{"compound": "AlSb (F-43m) with Te on 6.25% of the Sb sites (1.1×10²¹ cm⁻³)", "system": "periodic array of neutral dopants, at the undoped r2SCAN+rVV10 lattice, no spin-orbit coupling", "method": "TASK on r2SCAN geometries", "remark": "not checked against measurements", "doping-induced shift of the lowest level of the split conduction band edge [eV]": -0.144, "spectral weight (split conduction band edge, lowest level) [%]": 85, "dopant-induced shift of the second-lowest CBM sublevel [eV]": 0.105, "spectral weight carried by the second-lowest level arising from the conduction-band-edge splitting [%]": 13}
{"compound": "C-doped GaAlAs2 (P-4m2, 1.4×10²¹ cm⁻³, 12.5% of Ga sites substituted)", "system": "ordered alloy, neutral dopants in a periodic supercell, undoped r2SCAN lattice parameters, without SOC", "method": "HSE06 on r2SCAN geometries", "remark": "not checked against measurements; its carriers are neither clearly free nor bound; the conduction band edge is ill-defined", "doping-induced shift of the lowest sublevel of the split conduction band edge (majority spin) [eV]": -1.177, "majority-spin spectral weight of the lowest CBM sublevel [%]": 28, "doping-induced shift of the second-lowest sublevel of the split conduction band edge (majority spin) [eV]": -0.097, "majority-spin weight of the second-lowest level split from the CBM [%]": 46, "shift upon doping of the third-lowest split CB-edge level, spin-majority [eV]": 0.677, "percentage spectral weight of the third-lowest split CBM level, majority-spin channel [%]": 14}
{"compound": "Ge-doped AlN (P63mc, 6.25% of Al sites substituted, 3.0×10²¹ cm⁻³)", "system": "neutral dopants on a regular lattice, r2SCAN cell of the dopant-free crystal, SOC off", "method": "TASK on r2SCAN geometries", "remark": "not checked against measurements; its carriers are neither clearly free nor bound; the conduction band edge is ill-defined", "change in energy on doping of the lowest minority-spin level arising from the splitting of the conduction band edge [eV]": -1.366, "minority-spin spectral weight of the lowest CBM sublevel [%]": 35, "doping-induced energy shift of the second-lowest CBM sublevel, minority spin [eV]": 0.302, "host CBM character of the second-lowest CBM-derived minority-spin level [%]": 58}
{"compound": "InGaZnO4 (R3m) containing 1.4×10²¹ cm⁻³ of Pb_Ga defects (11.1% of Ga sites)", "system": "crystal with separate Ga and Zn layers, neutral dopants in a periodic supercell, undoped r2SCAN lattice parameters, without SOC", "method": "r²SCAN", "remark": "not checked against measurements; its carriers are neither clearly free nor bound; the conduction band edge is ill-defined", "doping-induced shift of the lowest sublevel of the split conduction band edge (majority spin) [eV]": -0.808, "majority-spin spectral weight of the lowest CBM sublevel [%]": 64, "doping-induced shift of the second-lowest sublevel of the split conduction band edge (majority spin) [eV]": 0.890, "majority-spin weight of the second-lowest level split from the CBM [%]": 34}
{"compound": "I-substituted 2H-MoS2 (P63/mmc, 2.08% of S replaced, N_I = 7.7×10²⁰ cm⁻³)", "system": "bulk layered material, ordered neutral dopants, lattice constants fixed at pristine r2SCAN+rVV10 values, SOC neglected", "method": "LAK on r2SCAN+rVV10 geometries", "remark": "not checked against measurements; its carriers are neither clearly free nor bound", "doping-induced shift of the lowest sublevel of the split conduction band edge (majority spin) [eV]": -0.323, "majority-spin spectral weight of the lowest CBM sublevel [%]": 23, "doping-induced shift of the second-lowest sublevel of the split conduction band edge (majority spin) [eV]": -0.020, "majority-spin weight of the second-lowest level split from the CBM [%]": 70}
{"compound": "2H-WS2 (P63/mmc) with Sn on 4.17% of the W sites (7.7×10²⁰ cm⁻³)", "system": "bulk layered crystal, periodic array of neutral dopants, at the undoped r2SCAN+rVV10 lattice, no spin-orbit coupling", "method": "HSE06 on r2SCAN+rVV10 geometries", "remark": "not checked against measurements; its carriers are neither clearly free nor bound", "doping-induced shift of the lowest level of the split conduction band edge [eV]": -0.240, "spectral weight (split conduction band edge, lowest level) [%]": 10, "dopant-induced shift of the second-lowest CBM sublevel [eV]": -0.142, "spectral weight carried by the second-lowest level arising from the conduction-band-edge splitting [%]": 16, "energy shift upon doping of the third-lowest level of the split conduction band minimum [eV]": 0.004, "w3 of the split conduction band minimum [%]": 34}
{"compound": "InAlP2 (P-4m2) with 3.12% of the P sites occupied by S (6.8×10²⁰ cm⁻³)", "system": "ordered alloy, neutral dopants in a periodic supercell, undoped r2SCAN lattice parameters, without SOC", "method": "r²SCAN", "remark": "not checked against measurements", "doping-induced shift of the lowest level of the split conduction band edge [eV]": -0.116, "spectral weight (split conduction band edge, lowest level) [%]": 43, "dopant-induced shift of the second-lowest CBM sublevel [eV]": 0.009, "spectral weight carried by the second-lowest level arising from the conduction-band-edge splitting [%]": 50}
{"compound": "InSb (F-43m) with N on 3.12% of the Sb sites (4.5×10²⁰ cm⁻³)", "system": "periodic array of neutral dopants, at the undoped r2SCAN+rVV10 lattice, no spin-orbit coupling", "method": "r²SCAN", "remark": "not checked against measurements; the doped cell's gap is inverted; the doped cell is a semimetal", "doping-induced shift of the lowest level of the split conduction band edge [eV]": -0.550, "spectral weight (split conduction band edge, lowest level) [%]": 61, "dopant-induced shift of the second-lowest CBM sublevel [eV]": 0.485, "spectral weight carried by the second-lowest level arising from the conduction-band-edge splitting [%]": 28}
{"compound": "HfS2 (P-3m1) with 11.1% of the Hf sites occupied by Ta (1.7×10²¹ cm⁻³)", "system": "bulk layered material, ordered neutral dopants, lattice constants fixed at pristine r2SCAN+rVV10 values, SOC neglected", "method": "HSE06 on r2SCAN+rVV10 geometries", "remark": "not checked against measurements; its carriers are neither clearly free nor bound; the conduction band edge is ill-defined", "doping-induced shift of the lowest sublevel of the split conduction band edge (majority spin) [eV]": -0.473, "majority-spin spectral weight of the lowest CBM sublevel [%]": 71, "doping-induced shift of the second-lowest sublevel of the split conduction band edge (majority spin) [eV]": 0.304, "majority-spin weight of the second-lowest level split from the CBM [%]": 10, "shift upon doping of the third-lowest split CB-edge level, spin-majority [eV]": 0.458, "percentage spectral weight of the third-lowest split CBM level, majority-spin channel [%]": 17}
{"compound": "Tl-doped ZnO (P63mc, 2.78% of Zn sites substituted, 1.2×10²¹ cm⁻³)", "system": "neutral dopants on a regular lattice, r2SCAN cell of the dopant-free crystal, SOC off", "method": "HSE06 on r2SCAN geometries", "remark": "not checked against measurements; its carriers are neither clearly free nor bound; the conduction band edge is ill-defined", "doping-induced shift of the lowest sublevel of the split conduction band edge (majority spin) [eV]": -0.892, "majority-spin spectral weight of the lowest CBM sublevel [%]": 64, "doping-induced shift of the second-lowest sublevel of the split conduction band edge (majority spin) [eV]": 0.924, "majority-spin weight of the second-lowest level split from the CBM [%]": 34}
{"compound": "Si-substituted 2H-WSe2 (P63/mmc, 2.08% of Se replaced, N_Si = 6.7×10²⁰ cm⁻³)", "system": "bulk layered material, ordered neutral dopants, lattice constants fixed at pristine r2SCAN+rVV10 values, SOC neglected", "method": "r2SCAN on r2SCAN+rVV10 geometries", "remark": "not checked against measurements", "doping-induced shift of the lowest level of the split conduction band edge [eV]": -0.061, "spectral weight (split conduction band edge, lowest level) [%]": 30, "dopant-induced shift of the second-lowest CBM sublevel [eV]": 0.038, "spectral weight carried by the second-lowest level arising from the conduction-band-edge splitting [%]": 60}
{"compound": "Te-doped Si3Ge (P-4m2, 3.12% of Ge sites substituted, 3.8×10²⁰ cm⁻³)", "system": "ordered alloy, neutral dopants in a periodic supercell, undoped r2SCAN lattice parameters, without SOC", "method": "LAK on r2SCAN geometries", "remark": "not checked against measurements", "doping-induced shift of the lowest level of the split conduction band edge [eV]": -0.285, "spectral weight (split conduction band edge, lowest level) [%]": 64, "dopant-induced shift of the second-lowest CBM sublevel [eV]": 0.186, "spectral weight carried by the second-lowest level arising from the conduction-band-edge splitting [%]": 28}
{"compound": "Hf-substituted 2H-WS2 (P63/mmc, 4.17% of W replaced, N_Hf = 7.7×10²⁰ cm⁻³)", "system": "bulk layered material, ordered neutral dopants, lattice constants fixed at pristine r2SCAN+rVV10 values, SOC neglected", "method": "r2SCAN on r2SCAN+rVV10 geometries", "remark": "not checked against measurements; its carriers just fill a band of the ordered array, and might be free in a random alloy", "doping-induced shift of the lowest level of the split conduction band edge [eV]": -0.024, "spectral weight (split conduction band edge, lowest level) [%]": 22, "dopant-induced shift of the second-lowest CBM sublevel [eV]": 0.033, "spectral weight carried by the second-lowest level arising from the conduction-band-edge splitting [%]": 34, "energy shift upon doping of the third-lowest level of the split conduction band minimum [eV]": 0.102, "w3 of the split conduction band minimum [%]": 38}
{"compound": "heavily silicon-doped AlSb (F-43m, 1.1×10²¹ dopant atoms/cm³ on 6.25% of the aluminum sites)", "system": "ordered doping with neutral centers, lattice parameters constrained to undoped r2SCAN+rVV10 values, excluding spin-orbit coupling", "method": "r²SCAN", "remark": "not checked against measurements; its carriers are neither clearly free nor bound; the conduction band edge is ill-defined", "doping-induced shift of the lowest level of the split conduction band edge [eV]": -0.205, "spectral weight (split conduction band edge, lowest level) [%]": 54, "dopant-induced shift of the second-lowest CBM sublevel [eV]": 0.064, "spectral weight carried by the second-lowest level arising from the conduction-band-edge splitting [%]": 43}
{"compound": "bulk SiGe (F-43m) in which 3.12% of the germanium sites are occupied by oxygen (impurity density 7.3×10²⁰ cm⁻³)", "system": "ordered alloy, periodic array of neutral dopants, at the undoped r2SCAN lattice, site symmetry mm2, no spin-orbit coupling", "method": "LAK on r2SCAN geometries", "remark": "not checked against measurements", "doping-induced shift of the lowest level of the split conduction band edge [eV]": -0.041, "spectral weight (split conduction band edge, lowest level) [%]": 69, "dopant-induced shift of the second-lowest CBM sublevel [eV]": 0.092, "spectral weight carried by the second-lowest level arising from the conduction-band-edge splitting [%]": 20}
{"compound": "InGaZnO4 (R3m) with Sb on 4% of the In sites (4.9×10²⁰ cm⁻³)", "system": "crystal with Ga and Zn in separate layers, periodic array of neutral dopants, at the undoped r2SCAN lattice, no spin-orbit coupling", "method": "TASK on r2SCAN geometries", "remark": "not checked against measurements; the conduction band edge is ill-defined", "doping-induced shift of the lowest level of the split conduction band edge [eV]": -0.959, "spectral weight (split conduction band edge, lowest level) [%]": 24, "dopant-induced shift of the second-lowest CBM sublevel [eV]": 0.239, "spectral weight carried by the second-lowest level arising from the conduction-band-edge splitting [%]": 75}
{"compound": "4H-SiC (P63mc) with Mn on 1.56% of the Si sites (7.6×10²⁰ cm⁻³)", "system": "periodic array of neutral dopants, site beside 4 C (quasi-cubic), at the undoped r2SCAN lattice, site symmetry 3m, no spin-orbit coupling", "method": "TASK on r2SCAN geometries", "remark": "not checked against measurements; another form is close in energy, and other methods may prefer it", "change in energy on doping of the lowest minority-spin level arising from the splitting of the conduction band edge [eV]": -0.063, "minority-spin spectral weight of the lowest CBM sublevel [%]": 78, "doping-induced energy shift of the second-lowest CBM sublevel, minority spin [eV]": 0.103, "host CBM character of the second-lowest CBM-derived minority-spin level [%]": 10}
{"compound": "MgZnO2 (Pmc21) with Hf on 12.5% of the Zn sites (2.6×10²¹ cm⁻³)", "system": "ordered alloy, periodic array of neutral dopants, at the undoped r2SCAN lattice, no spin-orbit coupling", "method": "TASK on r2SCAN geometries", "remark": "not checked against measurements; the host is distorted throughout the cell; the conduction band edge is ill-defined", "doping-induced shift of the lowest level of the split conduction band edge [eV]": -1.548, "spectral weight (split conduction band edge, lowest level) [%]": 41, "dopant-induced shift of the second-lowest CBM sublevel [eV]": 1.229, "spectral weight carried by the second-lowest level arising from the conduction-band-edge splitting [%]": 48}